Calculated properties

| crystal | space group | theory | result |
|---|---|---|---|
| RbPb(CO3)F | P-6m2 | r²SCAN | E_form -1.93 eV/atom |
| tetragonal CaIn4Pb4 | I4/mmm | r²SCAN | ρ_calc 8.45 g/cm^3; cohesive energy Ec 2.67 eV/atom; DOS at the Fermi level 0.475 per eV per atom |
| monoclinic Cd3Ti4S8Cl6 | C2/m | r²SCAN+D4 | net magnetic moment μ 0.00 μB/atom |
| Cd5Te4I2 | P-4m2 | optB86b-vdW | E_exf 15.0 meV Å⁻² |